Within r²SCAN+rVV10, KLi3U2Se6 in C2/m is found to have a mean atoms-in-molecules (AIM) charge on K of 0.78 e, a mean atoms-in-molecules (AIM) charge on Li of 0.90 e, a mean atoms-in-molecules (AIM) charge on U of 1.95 e and a mean atoms-in-molecules (AIM) charge on Se of -1.23 e.
Pu2Pt3Si5 in Ibam was studied in r²SCAN, where its per-atom electron population of the occupied Pu(6d) states equals 2.6, its mean energy of the filled plutonium 6d states measured from the Fermi level equals -4.00 eV, its per-atom electron population of the occupied Pu(5f) states equals 5.4, its mean energy of the filled plutonium 5f states measured from the Fermi level equals -1.20 eV, its per-atom electron population of the occupied Pt(5d) states equals 8.9 and its mean energy of the filled platinum 5d states measured from the Fermi level equals -4.86 eV.
Fr2NaTlCl6 in Fm-3m was studied in HSE, where its calculated direct band gap equals 3.16 eV, its calculated band gap including spin-orbit coupling equals 3.14 eV and its calculated Eg^dir (with SOC) equals 3.14 eV.
Ni3Rh4 in Cm was studied in r²SCAN, where its Ni–Ni nearest-neighbor distance equals 2.53 angstrom, its Rh–Rh nearest-neighbor distance equals 2.56 angstrom and its dNN(Ni–Rh) equals 2.57 angstrom.
Within r²SCAN, La2Cu3Zn5 in P-4m2 is found to have a La 5d projected DOS at the Fermi level (states/eV per La atom) of 1.55, a La 4f projected DOS at the Fermi level (states/eV per La atom) of 0.14, a Cu 3d projected DOS at the Fermi level (states/eV per Cu atom) of 0.096 and a Zn 3d projected DOS at the Fermi level (states/eV per Zn atom) of 0.011.
Within r²SCAN+rVV10, C10H10Cl2N2 in P-1 is found to have a Bader volume averaged over C sites of 9.2 Å3, a Bader volume averaged over H sites of 6.8 Å3, a Bader volume averaged over N sites of 13.9 Å3 and a Bader volume averaged over Cl sites of 29.7 Å3.
Within HSE, C20H14N2 in P-1 is found to have a calculated bandgap of 3.71 eV.
Ra4AcIr3O12 in C2/m was studied in r²SCAN, where its calculated direct band gap equals 0.14 eV.
Within r²SCAN, Sc2CuSi2 in C2/m is found to have a μ_0M_s of 0.059 T and a spin polarization ratio at the Fermi level of -36 %.
Within r²SCAN, CaAgSn in P-6m2 is found to have a density of electronic states at εF of 0.21 per eV per atom.
V3O3(PO4) in R3m was studied in r²SCAN+U, where its elastic stiffness C11 equals 178 GPa, its elastic stiffness C12 equals 126 GPa, its elastic stiffness C13 equals 146 GPa, its elastic stiffness C33 equals 263 GPa, its elastic stiffness C44 equals 81.1 GPa and its elastic stiffness C14 equals -8.0 GPa.
Within r²SCAN, Sr2CeZrO6 in P21/c is found to have an electric field gradient (EFG) Vzz at zirconium nuclei of 1.86 ×10²¹ V/m², an EFG asymmetry parameter η at the Zr site of 0.57, a magnitude of CQ(Zr) of 7.93 MHz and a highest Zr NQR frequency of 2.25 MHz.
Sr3SeS2 in Immm was studied in r²SCAN+rVV10, where its formation energy relative to the convex hull equals 7 meV atom⁻¹, its cohesive energy (E_coh) equals 4.90 eV per atom and its crystallographic density Dx equals 3.97 g cm⁻³.
VW2Al in P42/mmc was studied in r²SCAN, where its V 3d projected DOS at the Fermi level (states/eV per V atom) equals 0.83, its W 5d projected DOS at the Fermi level (states/eV per W atom) equals 0.27 and its Al 3p projected DOS at the Fermi level (states/eV per Al atom) equals 0.095.
Within r²SCAN+U, KFe2(HSeO3)(SeO3)3 in P2 is found to have a dNN(H–O) of 1.02 angstrom, a dNN(Se–O) of 1.67 angstrom, a dNN(Fe–O) of 1.93 angstrom and a dNN(K–O) of 2.73 angstrom.
Ca2AuGe in P4/mmm was studied in r²SCAN, where its absorptive part of the interband relative permittivity at 0.5 eV equals 19, its absorptive part of the interband relative permittivity at 0.75 eV equals 40, its absorptive part of the interband relative permittivity at 1 eV equals 53, its absorptive part of the interband relative permittivity at 1.25 eV equals 35, its absorptive part of the interband relative permittivity at 1.5 eV equals 23 and its absorptive part of the interband relative permittivity at 2 eV equals 8.4.